Computed values

Calculations on LaScHf2O7 (C2) (C2 ordering, 100% unlike pairs) with SevenNet-0 (machine-learned potential) yield a V/N of 16 Å³/atom.
Calculations on Hf2NbN3 (I4/mmm) (-1.2% uniaxial strain along [001]) with DFT-PBEsol yield a V/N of 11 Å³/atom.